Simulation summary

C24H22CoN8O4S2 (P-1) by r²SCAN+rVV10 -> electron band mass 6.80 m_0